DFT results

Crystal	Space group	Case	Functional	Remark	Result
rock-salt praseodymium monoxide(111) surface	-	terminated by a half layer of Pr, with O beneath	DFT (r2SCAN)	-	electron work function 3.3 eV
Sn4(C2O4)(PO4)2	P21/c	(001) surface, ending in half a plane of Sn over O, from the bulk band edges	hybrid DFT (HSE06)	-	CBM depth below vacuum 3.0 eV
zinc-blende ZnSe	-	Mo hopping between interstitial positions, q = +3, unpaired electrons: 3	RPA+ on r2SCAN's orbitals	this method missed its lab check	energy barrier for migration in three dimensions 1.60 eV
Li2CdSiS4	Pmn21	Ni on Li's site	hybrid DFT (HSE06)	-	(1+/0) donor level above the valence band 1.86 eV; (1+/0) donor level below the conduction band 2.01 eV